Formula & Symmetry & Functional & p-type Fermi-level pinning energy relative to the valence band maximum [eV] & n-type doping limit (E_CBM − EF) [eV] \\
\hline
hexagonal La3BeAlS7 & P63 & r2SCAN with HSE06 band edges & 1.48 & 0.87 \\
orthorhombic Bi3B5O12 & Pnma & r2SCAN+rVV10 with HSE06 band edges & 1.11 & 1.86 \\
tetragonal Ti2Pd2AlSb & I-42d & r2SCAN with HSE06 band edges & 0.77 & -0.30 \\
ottemannite Sn2S3 & - & r2SCAN+rVV10 with HSE06 band edges & -0.06 & -0.08 \\